First-principles data

Task: estimate the DFT-r2SCAN result for Eu2InN (#63).
Answer: ΔEf -0.92 eV per atom

Q: What does HSEsol give for double perovskite Rb2AgSbCl6?
A: The ΔEf is -1.35 eV per atom.

Task: estimate the DFT-PBE result for FeCo2B (Pnma).
Answer: ΔEf -0.22 eV per atom

Task: estimate the r2SCAN+U result for CaCo4O5 (#15).
Answer: ΔEf -1.58 eV per atom

Task: estimate the DFT-r2SCAN result for Cs2BeSn (Cmcm) (no spin).
Answer: ΔEf -0.04 eV per atom

Task: estimate the r2SCANh result for strontium cobalt tungstate (Sr2CoWO6) (#14).
Answer: ΔEf -2.67 eV per atom

Task: estimate the r2SCAN+rVV10 result for K2TlCl3 (#65).
Answer: ΔEf -1.91 eV per atom

Q: What does DFT-r2SCAN give for NaLiTe (#62)?
A: The ΔEf is -1.18 eV per atom.

Task: estimate the DFT-r2SCAN result for La3In (#139).
Answer: ΔEf -0.37 eV per atom

Task: estimate the DFT-r2SCAN result for CrWO3(OH)3 (#146).
Answer: ΔEf -1.80 eV per atom

Task: estimate the DFT-r2SCAN result for Na2PuF6 (#143).
Answer: ΔEf -3.55 eV per atom

Q: What does DFT-r2SCAN give for trirutile LiNiFeF6 (#102)?
A: The ΔEf is -2.63 eV per atom.

Task: estimate the r2SCAN+rVV10 result for Ba2AsCl (#227).
Answer: ΔEf -2.03 eV per atom

Task: estimate the DFT-HSE06 result for SrMg2N2 (P-3m1).
Answer: ΔEf -0.71 eV per atom

Task: estimate the DFT-r2SCAN result for K4Pt5Ge3 (R3) (no spin).
Answer: ΔEf -0.37 eV per atom

Task: estimate the DFT-r2SCAN result for Ba7O2(O2)5 (#63).
Answer: ΔEf -2.22 eV per atom

Q: What does r2SCAN+U give for LiMnCl4 (#18)?
A: The ΔEf is -1.51 eV per atom.

Q: What does r2SCAN+rVV10 give for thallic fluoride (TlF3) (#62)?
A: The ΔEf is -2.06 eV per atom.
In the lab, it shows a formation enthalpy of -573 kJ/mol (orthorhombic).

Q: What does DFT-r2SCAN give for Gd2Pt12B5 (#1)?
A: The ΔEf is -0.62 eV per atom.

Task: estimate the r2SCAN+rVV10 result for Ca2Pt3O8 (#166).
Answer: ΔEf -1.57 eV per atom

Q: What does DFT-r2SCAN give for La2Pt2Sn (#63)?
A: The ΔEf is -1.13 eV per atom.

Q: What does HSEsol give for RbKHgTe2 (#119)?
A: The ΔEf is -0.68 eV per atom.

Task: estimate the r2SCAN+rVV10 result for Ta2W6HgBi (#129).
Answer: ΔEf 0.00 eV per atom

Task: estimate the r2SCAN+U result for Ba3MnTc2O9 (#160).
Answer: ΔEf -2.48 eV per atom